{"formula": "Pd2NiAu3Sn6", "sg": "C2/m", "case": "(110) surface, 12.1 Å film", "xc": "PBEsol", "work function [eV]": 4.44}